Simulation summary

According to HSE, an ordinary carbon-carbon bond near the boundary between SiO2 and the polar faces of the 4H polytype of SiC (model 4) (1.1 Å into the 4H-SiC from interface 1, the Si face, (0001), of 4H-SiC against SiO2, at a site bonded to 1 C + 3 Si) (remark: one site in one model) has a shortest distance across the site, C-C (charge state -1) of 2.59 Å.